r2SCAN+rVV10 gives C11H15N5O3S [P21] an energy above hull of 221 meV/atom, a cohesive energy of 4.66 eV/atom and a density of 1.61 g/cm³.

HSE06 gives SrZnGe2O6 [C2/c] a computed least direct gap of 4.78 eV and a computed band gap with spin-orbit coupling of 4.72 eV.

r2SCAN+rVV10 predicts that C8H17B10NO [P21] has a field gradient Vzz (O) of 16.5 ×10²¹ V/m², a field gradient's asymmetry (O) of 0.91, a quadrupole coupling size (O) of 10.2 MHz, a highest NQR line (O) of 2.74 MHz, a field gradient Vzz (N) of -8.64 ×10²¹ V/m² and a field gradient's asymmetry (N) of 0.21.

r2SCAN gives CaAgF3 [Pnma] a distance to the next valence band of 0.00 eV.

r2SCAN gives Sr4AuIn [C2/c] a field gradient Vzz (In) of 10.5 ×10²¹ V/m², a field gradient's asymmetry (In) of 0.21, a quadrupole coupling size (In) of 196 MHz and a highest NQR line (In) of 32.5 MHz.

HSE06 gives tetragonal V2O(PO4) a computed gap of one spin of 5.11 eV.

r2SCAN+U predicts that Ag2Ni2F7 [Fd-3m] has an elastic constant (C11) of 142 GPa, an elastic constant (C12) of 84.3 GPa and an elastic constant (C44) of 32.1 GPa.

r2SCAN+rVV10 gives Nb2MoTe4Se2 [R3m] a magnetic moment of 0.00 μB per atom.

r2SCAN gives Cu2Au5Zn5 [C2/m] a permittivity at 633 nm (ε1) of -15 and a permittivity at 633 nm (ε2) of 9.1.

r2SCAN gives Co3Ta2Se8 [Pbam] a mean Bader charge (Co) of 0.48 e, a mean Bader charge (Ta) of 1.71 e and a mean Bader charge (Se) of -0.61 e.

r2SCAN gives HfZrSbAs [P-3m1] a states at Fermi level with spin-orbit coupling of 0.25 per eV per atom.

HSE06 gives TcSbO2F8 [P21/c] a computed least direct gap of 5.02 eV, a computed band gap with spin-orbit coupling of 4.99 eV and a computed least direct gap with spin-orbit coupling of 4.99 eV.